- monoclinic HfO2 (P2_1/c), La-for-Hf substitution neighboring a H interstitial defect (La(Hf)–H(i)), net spin 1 μB at charge +1 and 0 μB at charge 0, in a metastable form at charge 0: DFT-HSE06 generalized coordinate change ΔQ, charge states +1/0 3.57 amu^½ Å, largest shift in atomic position between the relaxed +1 and 0 charge states 0.21 Å